First-principles data

crystal  case  method  remark  ⁶⁷Zn quadrupolar coupling constant C_Q [MHz]  η<sub>Q</sub>
a-InGaZnO<sub>4</sub> at a low density of 4.75 g/cm³  Zn atom (bonded to 4 O; 2.49 Å from the defect) at interstitial H (charge -1; as a hydroxyl; nearest metals Zn at 2.5 Å, In at 2.7 Å, In at 2.7 Å, Ga at 2.9 Å and Ga at 3.6 Å)  r2SCAN  such values missed their lab check; a learned potential made the glass; it may ionize in a larger cell; metals trap two of the electrons, and in HSE06 such forms are almost never as stable as charge +1  28.2  0.31